Compound & Space group & System & Theory & Work function Φ [eV] \\
\hline
tetragonal Cu$_{4}$Ni$_{2}$Ca (101) surface & I4/mmm & 11.3 Å film & r2SCAN+rVV10 & 4.63 \\
cubic GaCu$_{2}$Ti (110) surface & Fm-3m & 4.2 Å film & HSE03 & 4.22 \\
tetragonal Ta$_{8}$Ti (110) surface & I4/mmm & 13.9 Å film & vdW-DF & 4.30 \\
orthorhombic Ga$_{5}$Co$_{6}$Ge (010) surface & Cmmm & 18.1 Å film & PBEsol & 4.89 \\
tetragonal AuY$_{2}$Mg (110) surface & P4/mmm & 10.4 Å film & r2SCAN+D3(BJ)-ATM & 3.61 \\
tetragonal In$_{2}$PdZr (110) surface & P4/mmm & 9.1 Å film & PBEsol & 4.20 \\
orthorhombic RuB (010) surface & Immm & 7.4 Å film & r²SCAN & 5.45 \\
Nb3Ru4Al & P4/mmm & (110) surface, 6.5 Å film & HISS & 4.69 \\
tetragonal AgNiMg$_{2}$ (110) surface & P4/mmm & 15.2 Å film & PBEsol & 4.00 \\
orthorhombic In$_{4}$PtSr (110) surface & Cmcm & 13.2 Å film & PBEsol & 3.57 \\
HgRb$_{2}$GeSe$_{4}$ & - & (001) surface slab, about 14 Å thick (on the ordered crystal's own axes) & N12 & 4.95 \\
monoclinic BiTeSe$_{4}$ & P2/m & free-standing 2D crystal, 2 layers & optB86b-vdW & 5.79 \\